* amorphous InGaZnO4, In atom (bonded to 6 O at 2.07 to 2.33 Å), defect-free, quenched sample 1: LAK on r2SCAN geometries (remark: such values missed their lab check, which had only other elements; a learned potential made the glass) quadrupole coupling C_Q of ¹¹⁵In 280 MHz
* a-SiO2 with a surface OH coverage of 4.1 per nm², reaction [C2H3O2]* + MoF6 → F* + [C2H3O2]MoF5 at a full inhibitor layer of acetic acid (bound by AcOH + OH* → C2H3O2* + H2O; 3.4 per nm²), 1.45 nm² cell: rev-vdW-DF2//r2SCAN+rVV10 (remark: not checked against measurements; one patch of a glass that a learned potential made; the slab has a lower form) reaction energy (from the separated reactants to the adsorbed products) -0.61 eV